At the LDA level, CdFe$_{2}$O$_{4}$ in Imma (remark: doubtful: it includes the strain energy of another functional's geometry) shows a heat of formation of -1.28 eV per atom. Experiment gives CdFe2O4 (Fd-3m) a formation enthalpy of -1065 kJ/mol (298 K). According to PBEsol, Li$_{2}$SnI$_{4}$ in P1 (P1 order with 62% unlike pairs) has a heat of formation of -1.07 eV per atom.